{"formula": "Ta2NbAsO10", "sg": "Cm, #8", "xc": "PET-OMat-S (machine-learned potential)", "remark": "without LO-TO splitting", "highest-frequency Γ mode without LO–TO splitting [cm-1]": 957}
{"formula": "Ga3Al2N3P2", "sg": "Cm, #8", "xc": "PET-OMat-S (machine-learned potential)", "remark": "without LO-TO splitting", "highest-frequency Γ mode without LO–TO splitting [cm-1]": 655}
{"formula": "Ca6Sc2O", "sg": "Fm-3m, #225", "xc": "DFT-HSE06", "remark": "without LO-TO splitting", "highest-frequency Γ mode without LO–TO splitting [cm-1]": 239}
{"formula": "W2GeSi3", "sg": "Cm", "xc": "PET-OMAD-S (machine-learned potential)", "remark": "without LO-TO splitting", "highest-frequency Γ mode without LO–TO splitting [cm-1]": 409}
{"formula": "BaAu2F12", "sg": "P-4m2, #115", "xc": "PET-MAD-S 1.6+D3(BJ) (machine-learned potential)", "remark": "without LO-TO splitting", "highest-frequency Γ mode without LO–TO splitting [cm-1]": 642}
{"formula": "C2As2F12N2Te4", "sg": "P21/c", "case": "at 8 GPa", "xc": "HSE06+D3(BJ)", "remark": "doubtful: the cell isn't fully relaxed; without LO-TO splitting", "highest-frequency Γ mode without LO–TO splitting [cm-1]": 2461}
{"formula": "XeF2", "sg": "I4/mmm, #139", "case": "at 2 GPa", "xc": "r2SCAN+D3(BJ)", "remark": "without LO-TO splitting", "highest-frequency Γ mode without LO–TO splitting [cm-1]": 495}
{"formula": "Sn2H7N3O2", "sg": "P-1, #2", "xc": "SevenNet-l3i5+D3(BJ) (machine-learned potential)", "remark": "without LO-TO splitting", "highest-frequency Γ mode without LO–TO splitting [cm-1]": 3369}
{"formula": "TiPt2SSe5", "sg": "P3m1, #156", "xc": "GFN1-xTB (tight binding)", "remark": "doubtful: it relaxed to a cell whose proportions differ from the given one's by over 8%; without LO-TO splitting", "highest-frequency Γ mode without LO–TO splitting [cm-1]": 266}
{"formula": "B4NP2As", "sg": "P3m1", "xc": "SG4", "remark": "without LO-TO splitting", "highest-frequency Γ mode without LO–TO splitting [cm-1]": 946}
{"formula": "ZrIr2Co", "sg": "P4/mmm", "xc": "DFT-HSE06", "remark": "without LO-TO splitting", "highest-frequency Γ mode without LO–TO splitting [cm-1]": 230}
{"formula": "Sc2Cu9Ga", "sg": "P4/mmm, #123", "xc": "DFT-PBEsol", "remark": "without LO-TO splitting", "highest-frequency Γ mode without LO–TO splitting [cm-1]": 260}
{"formula": "CoCu2Al4", "sg": "C2/m", "xc": "MACE-MPA-0 (machine-learned potential)", "remark": "without LO-TO splitting", "highest-frequency Γ mode without LO–TO splitting [cm-1]": 364}
{"formula": "Mg2Sc2Cu", "sg": "I4/mmm, #139", "xc": "PET-OMat-S (machine-learned potential)", "remark": "without LO-TO splitting", "highest-frequency Γ mode without LO–TO splitting [cm-1]": 255}
{"formula": "CaIrNi", "sg": "Imma, #74", "xc": "PET-OMat-S (machine-learned potential)", "remark": "without LO-TO splitting", "highest-frequency Γ mode without LO–TO splitting [cm-1]": 245}
{"formula": "Mg3Cd2ZnSe6", "sg": "P3m1, #156", "xc": "PET-OMat-S (machine-learned potential)", "remark": "without LO-TO splitting", "highest-frequency Γ mode without LO–TO splitting [cm-1]": 303}